Cl dopant at the O site of amorphous Ga-Zn-O with cation ratio Ga:Zn = 1:2, mean across sites by HSE06 (relaxed in HSE06) (remark: a learned potential made the glass; not checked against measurements; a lower hop is often missed; one hop doesn't show how mobile it is) => lowest Cl hopping barrier, q = +1 1.86 eV
interstitial O in non-crystalline In-Zn oxide of metal ratio In:Zn = 5:1, mean over 3 sites with 3 In + 1 Zn around the defect's anion by HSE06 (remark: a learned potential made the glass; not checked against measurements; it may sooner change its charge at most sites; a lower hop is often missed) => lowest single-hop barrier (charge -2, the spare oxide ion moves on) 0.75 eV
hydrogen interstitial defect in amorphous In-Al-Zn oxide of metal composition In:Al:Zn = 3:1:2, averaged over 6 sites with the hydroxyl O coordinated by 2 In and 1 Zn by HSE06 (remark: a learned potential made the glass; not checked against measurements) => lowest single-hop barrier, charge +1, proton hopping to another O 0.64 eV
O-site vacancy in 2:1 In:Al amorphous oxide (cation atomic ratio), mean across sites by HISS (remark: a learned potential made the glass; not checked against measurements) => smallest single-jump barrier for the vacancy to move, charge +2 0.63 eV
interstitial N2 molecule in amorphous In-Ga-Zn oxide (In:Ga:Zn = 4:1:1), mean across sites adjacent to voids by HSE06 (remark: a learned potential made the glass; not checked against measurements; a lower hop is often missed; one hop doesn't show how mobile it is) => lowest activation barrier ΔE‡ for single-step N2 migration (charge 0) 1.92 eV
interstitial H in non-crystalline In-Si oxide of metal ratio In:Si = 5:1, mean across sites by HSE06 (remark: a learned potential made the glass; not checked against measurements; in r2SCAN it would probably ionise first at some sites) => lowest saddle-point energy relative to the initial site for one H hop between metals, q = -1 0.77 eV
an O vacancy holding one H in amorphous In-Zn oxide (In:Zn = 1:5), mean over 6 sites with 4 Zn around the site by HSE06 (remark: a learned potential made the glass; not checked against measurements; in r2SCAN it would probably ionise first at some sites) => Ea,min of the single hop from H on metal to hydroxyl, q = +1 1.36 eV
an O vacancy in amorphous Sn-Zn oxide (Sn:Zn = 2:1), mean over sites by HISS (remark: a learned potential made the glass; not checked against measurements) => smallest single-jump barrier for the vacancy to move, charge +2 0.86 eV
hydrogen interstitial defect in amorphous In-Ga-Mg oxide of metal composition In:Ga:Mg = 1:1:1, mean across sites by r2SCAN (remark: a learned potential made the glass; not checked against measurements; in r2SCAN it would probably ionise first at some sites) => lowest saddle-point energy relative to the initial site for one H hop between metals, q = -1 0.84 eV
an O vacancy in amorphous In-Mg oxide (In:Mg = 5:1), mean over 9 sites with 3 In + 1 Mg around the O site by HSE06 (remark: a learned potential made the glass; not checked against measurements) => smallest single-jump barrier for the vacancy to move, charge +2 0.65 eV
interstitial O in amorphous In-Ga oxide (In:Ga = 2:1), mean over sites by HSE06 (relaxed in HSE06) (remark: a learned potential made the glass; not checked against measurements; it may sooner change its charge at some sites; a lower hop is often missed) => lowest single-hop barrier (charge -2, the spare oxide ion moves on) 0.81 eV
interstitial O in non-crystalline In-Ga oxide of metal ratio In:Ga = 1:1, mean across sites by HSE06 (remark: a learned potential made the glass; not checked against measurements; it may sooner change its charge at most sites; a lower hop is often missed) => lowest single-hop barrier (charge 0, the O-O bond passes to another pair of O) 1.24 eV
hydrogen interstitial defect in amorphous In-Sn-Zn oxide of metal composition In:Sn:Zn = 3:1:2, mean across sites by HSE06 (relaxed in HSE06) (remark: a learned potential made the glass; not checked against measurements; only 6 of 18 sites gave a value; in r2SCAN it would probably ionise first at some sites; a larger cell would probably lower r2SCAN's barrier at most sites) => Ea,min of the single hop from H on metal to hydroxyl, q = -1 0.84 eV
chlorine interstitial defect in amorphous In-Ga-Zn oxide of metal composition In:Ga:Zn = 1:4:1, mean across sites by HSE06 (remark: a learned potential made the glass; not checked against measurements; a lower hop is often missed; one hop doesn't show how mobile it is) => lowest Cl hopping barrier, q = -1 1.47 eV
F on O's site in amorphous InGaZnO4 of low density (4.75 g/cm³), mean over sites by HSE06 (remark: a learned potential made the glass; not checked against measurements; a lower hop is often missed; one hop doesn't show how mobile it is) => lowest F hopping barrier, q = +1 1.63 eV
hydrogen interstitial defect in amorphous In-Ga-Zn oxide of metal composition In:Ga:Zn = 1:1:4, averaged over 3 sites with the hydroxyl O coordinated by 1 In and 2 Zn by HSE06 (remark: a learned potential made the glass; not checked against measurements) => lowest single-hop barrier, charge +1, proton hopping to another O 0.59 eV